Compound  Symmetry  Functional  Result
BaSrPt2  P-6m2  DFT (r2SCAN)  Ba 5d projected DOS at the Fermi level (states/eV per Ba atom) 0.27; Sr 4d projected DOS at the Fermi level (states/eV per Sr atom) 0.19; Pt 5d projected DOS at the Fermi level (states/eV per Pt atom) 0.058
Y8C4Bi  C2/m  DFT (r2SCAN)  Y 4d projected DOS at the Fermi level (states/eV per Y atom) 0.53; C 2p projected DOS at the Fermi level (states/eV per C atom) 0.088; Bi 6s projected DOS at the Fermi level (states/eV per Bi atom) 0.025; Bi 6p projected DOS at the Fermi level (states/eV per Bi atom) 0.19
orthorhombic MnRh$_6$Al$_5$ intermetallic  Cmmm  DFT (r2SCAN)  Mn 3d projected DOS at the Fermi level (states/eV per Mn atom) 0.15; Rh 4d projected DOS at the Fermi level (states/eV per Rh atom) 0.17; Al 3p projected DOS at the Fermi level (states/eV per Al atom) 0.089
tetragonal La$_4$ScTe$_5$ (lanthanum scandium telluride)  I4/mmm  r2SCAN+rVV10  La 5d projected DOS at the Fermi level (states/eV per La atom) 0.93; La 4f projected DOS at the Fermi level (states/eV per La atom) 0.21; Sc 3d projected DOS at the Fermi level (states/eV per Sc atom) 1.66; Te 5s projected DOS at the Fermi level (states/eV per Te atom) 0.006; Te 5p projected DOS at the Fermi level (states/eV per Te atom) 0.071